{"compound": "an As dangling bond (backed by one As, one Ga and one In) with added H near the interface of Al2O3 on As-terminated In0.5Ga0.5As(001)", "system": "1.3 Å into the In0.5Ga0.5As from interface 2, the lower As-terminated (001) face of In0.5Ga0.5As against Al2O3", "method": "r2SCAN meta-GGA", "remark": "one site in one model; a lower structure may be missing; not checked against measurements", "defect passivation energy with a reservoir of H2 molecules and a mid-gap Fermi level in In0.5Ga0.5As (negative for an exothermic reaction) [eV]": -0.19}
{"compound": "regular Si-Si bond with added H near the interface of SiO2 on Si(001)", "system": "0.2 Å into the amorphous SiO2 from interface 2", "method": "r2SCAN meta-GGA", "remark": "one site in one model; the passivant doesn't stay bonded at the defect; the defect moves or rebonds away from this site; not checked against measurements", "energy of the passivation reaction with respect to free H2 molecules, for a Fermi level at the center of the Si bandgap (negative values exothermic) [eV]": 0.90}
{"compound": "substitutional Sn on an In site with added H near the amorphous HfO2/amorphous In2O3 interface", "system": "6.6 Å into the amorphous In2O3 from interface 1", "method": "HISS", "remark": "one site in one model; not checked against measurements", "passivation energy with respect to molecular H2 for EF at midgap of amorphous In2O3 (exothermic < 0) [eV]": -2.96}
{"compound": "Ge on Zn's site with added H near the interface of amorphous HfO2 on amorphous InGaZn4O7", "system": "2.3 Å into the amorphous InGaZn4O7 from interface 1", "method": "HSE06 hybrid DFT", "remark": "one site in one model; not checked against measurements", "passivation energy with respect to molecular H2 for EF at midgap of amorphous InGaZn4O7 (exothermic < 0) [eV]": -1.99}
{"compound": "an N dangling bond (backed by two Si) with added H near the interface of SiO2 on Si3N4 (model 2)", "system": "1.2 Å into the amorphous Si3N4 from interface 2", "method": "HSE06 hybrid DFT", "remark": "one site in one model; a lower structure may be missing; not checked against measurements", "passivation energy with respect to molecular H2 for EF at midgap of amorphous Si3N4 (exothermic < 0) [eV]": -2.11}
{"compound": "O vacancy with added H near the amorphous SiO2/amorphous InGaZnO4 interface (model 2)", "system": "0.5 Å into the amorphous SiO2 from interface 2", "method": "r2SCAN meta-GGA", "remark": "one site in one model; includes a wider rearrangement of the stack; the passivant doesn't stay bonded at the defect; its depth differs with its charge; not checked against measurements", "passivation energy with respect to molecular H2 for EF at midgap of amorphous InGaZnO4 (exothermic < 0) [eV]": -1.30}
{"compound": "O vacancy with added H near the amorphous Al2O3/amorphous InGa3Zn2O8 interface", "system": "2.0 Å into the amorphous Al2O3 from interface 1", "method": "HSE06 hybrid DFT", "remark": "one site in one model; includes a wider rearrangement of the stack; an unsure charge correction; a lower structure may be missing; the passivant doesn't stay bonded at the defect; not checked against measurements", "passivation energy with respect to molecular H2 for EF at midgap of amorphous InGa3Zn2O8 (exothermic < 0) [eV]": -2.70}
{"compound": "complex of one oxygen vacancy and 2 hydrogen atoms near the a-Al2O3/a-InGaZn4O7 interface", "system": "0.1 Å into the amorphous Al2O3 from interface 1", "method": "HSE06 hybrid DFT", "remark": "one site in one model; a nearby site is lower; a lower state of another sort isn't counted; a lower structure may be missing; the passivant doesn't stay bonded at the defect; not checked against measurements", "passivation energy with respect to molecular H2 for EF at midgap of amorphous InGaZn4O7 (exothermic < 0) [eV]": -1.82}
{"compound": "N dangling bond (backed by three Al) with added H near the interface of Al2O3 on Al0.25Ga0.75N(0001)", "system": "1.3 Å into the Al0.25Ga0.75N from interface 2, the N face, (000-1), of Al0.25Ga0.75N against Al2O3", "method": "HSE06 hybrid DFT", "remark": "one site in one model; a lower structure may be missing; not checked against measurements", "defect passivation energy with a reservoir of H2 molecules and a mid-gap Fermi level in Al0.25Ga0.75N (negative for an exothermic reaction) [eV]": -2.20}
{"compound": "an O vacancy with added 2 H near the interface of amorphous Al2O3 on amorphous InGaZnO4", "system": "6.6 Å into the amorphous InGaZnO4 from interface 2", "method": "HISS", "remark": "one site in one model; a lower structure may be missing; the passivant doesn't stay bonded at the defect; a nearby site is lower; a lower state of another sort isn't counted; an unsure charge correction; not checked against measurements", "passivation energy with respect to molecular H2 for EF at midgap of amorphous InGaZnO4 (exothermic < 0) [eV]": -3.81}
{"compound": "a C dangling bond (backed by three Si) with added H near the interface of SiO2 on the polar faces of 4H-SiC", "system": "0.9 Å into the 4H-SiC from interface 2, the C face, (000-1), of 4H-SiC against SiO2", "method": "HSE06 hybrid DFT", "remark": "one site in one model; a lower structure may be missing; this method missed its lab check", "passivation reaction energy referenced to H2 molecules, with the Fermi level at midgap of 4H-SiC (negative = exothermic) [eV]": -2.07}
{"compound": "substitutional Mg on an In site with added H near the amorphous Al2O3/amorphous In3GaZn2O8 interface", "system": "2.4 Å into the amorphous In3GaZn2O8 from interface 1", "method": "HISS", "remark": "one site in one model; includes a wider rearrangement of the stack; not checked against measurements", "passivation energy with respect to molecular H2 for EF at midgap of amorphous In3GaZn2O8 (exothermic < 0) [eV]": -2.14}
{"compound": "substitutional W at the In site with added H near the interface between amorphous Al2O3 and bixbyite In2O3(001)", "system": "3.7 Å into the bixbyite In2O3 from interface 1", "method": "r2SCAN meta-GGA", "remark": "one site in one model; the passivant doesn't stay bonded at the defect; not checked against measurements", "defect passivation energy for atom exchange with H2 molecules at a mid-gap Fermi level in bixbyite-type In2O3 (negative when exothermic) [eV]": -0.35}
{"compound": "N dangling bond (backed by two Ga and one Al) with added H near the interface of SiO2 on the polar faces of Al0.25Ga0.75N", "system": "1.1 Å into the Al0.25Ga0.75N from interface 2, the N face, (000-1), of Al0.25Ga0.75N against SiO2", "method": "HSE06 hybrid DFT", "remark": "one site in one model; a lower structure may be missing; not checked against measurements", "defect passivation energy with a reservoir of H2 molecules and a mid-gap Fermi level in Al0.25Ga0.75N (negative for an exothermic reaction) [eV]": -2.59}
{"compound": "substitutional Sn on an Ga site with added H near the amorphous HfO2/amorphous InGaZnO4 interface", "system": "6.2 Å into the amorphous InGaZnO4 from interface 1", "method": "HISS", "remark": "one site in one model; not checked against measurements", "passivation energy with respect to molecular H2 for EF at midgap of amorphous InGaZnO4 (exothermic < 0) [eV]": -1.84}
{"compound": "complex of added H and an N dangling bond (two Si nearest neighbors) in the vicinity of the Si3N4/Si(001) interface", "system": "0.4 Å into the amorphous Si3N4 from interface 1", "method": "r2SCAN meta-GGA", "remark": "one site in one model; the defect moves or rebonds away from this site; a lower structure may be missing; not checked against measurements", "energy of the passivation reaction with respect to free H2 molecules, for a Fermi level at the center of the Si bandgap (negative values exothermic) [eV]": -0.88}
{"compound": "a Si dangling bond (backed by three Si) with added H near the interface of HfO2 on Si(001)", "system": "0.7 Å into the Si from interface 2, the lower (001) face of Si against HfO2", "method": "HISS", "remark": "one site in one model; a lower structure may be missing; the same calculation in HSE06 missed its lab check", "energy of the passivation reaction with respect to free H2 molecules, for a Fermi level at the center of the Si bandgap (negative values exothermic) [eV]": -0.84}
{"compound": "Si dangling bond (backed by two Si and one O) with added H near the interface of La-doped HfO2/SiO2 on Si(001)", "system": "0.5 Å into the Si from interface 1, the upper (001) face of Si against SiO2", "method": "HISS", "remark": "one site in one model; a lower structure may be missing; the same calculation in HSE06 missed its lab check", "energy of the passivation reaction with respect to free H2 molecules, for a Fermi level at the center of the Si bandgap (negative values exothermic) [eV]": -1.44}
{"compound": "an O vacancy with added H near the interface of amorphous HfO2 on amorphous In3GaZn2O8", "system": "5.1 Å into the amorphous HfO2 from interface 1", "method": "HSE06 hybrid DFT", "remark": "one site in one model; the defect moves or rebonds away from this site; a lower structure may be missing; the passivant doesn't stay bonded at the defect; not checked against measurements", "passivation energy with respect to molecular H2 for EF at midgap of amorphous In3GaZn2O8 (exothermic < 0) [eV]": -1.38}
{"compound": "H-decorated Ge dangling-bond defect (two Ge-Ge back bonds, one Ge-O back bond) close to the Ge(001)-Al2O3 interface", "system": "0.8 Å into the Ge from interface 1, the upper (001) face of Ge against Al2O3", "method": "r2SCAN meta-GGA", "remark": "one site in one model; a lower structure may be missing; not checked against measurements", "energy of the passivation reaction with respect to free H2 molecules, for a Fermi level at the center of the Ge bandgap (negative values exothermic) [eV]": -0.56}
{"compound": "N dangling bond (backed by three Ga) with added H near the interface of Al2O3 on GaN(0001)", "system": "1.3 Å into the GaN from interface 2, the N face, (000-1), of GaN against Al2O3", "method": "r2SCAN meta-GGA", "remark": "one site in one model; a lower structure may be missing; not checked against measurements", "defect passivation energy with a reservoir of H2 molecules and a mid-gap Fermi level in GaN (negative for an exothermic reaction) [eV]": -2.24}